DFT results

Q: What does r²SCAN give for orthorhombic Ta<sub>14</sub>NbRh [No. 65]?
A: The net spin moment is 0.0 μB/atom.